First-principles data

## Mg₂MnIrO₆ (#146)
r2SCAN+U results
net magnetization: 0.23 T
electron spin polarisation at εF: 100 %